DFT results

Compound  Space group  Method  CIELAB lightness  CIELAB a*  CIELAB b*  CIE 1976 a,b chroma
Y$_2$Pt$_4$InGa$_3$  P$\bar{4}$m2  DFT-r2SCAN  76  0.00  13  13
MgZr$_2$Cu$_2$  P4/mbm  DFT-r2SCAN  78  2  1  2